First-principles data

a Na(110) contact to KErTe2(10-11) was studied in r²SCAN+rVV10 with HSE06 band edges (remark: this method failed a lab check: a barrier's change between two metals on one substrate; 4f levels left out), where its electron Schottky barrier equals 0.0573 eV and its hole Schottky barrier equals 1.59 eV.
Within a dielectric-dependent hybrid + spin-orbit coupling, β-AlxIn1−xGaO3 (x = 0.75)/β-Al1.5In0.25Ga0.25O3 on β-Al1.25Ga0.75O3(010) is found to have an electron barrier from β-Al0.75In0.25GaO3 into β-Al1.5In0.25Ga0.25O3 of 0.505 eV, a computed band gap of β-Al0.75In0.25GaO3 of 5.68 eV and a computed band gap of β-Al1.5In0.25Ga0.25O3 of 6.44 eV.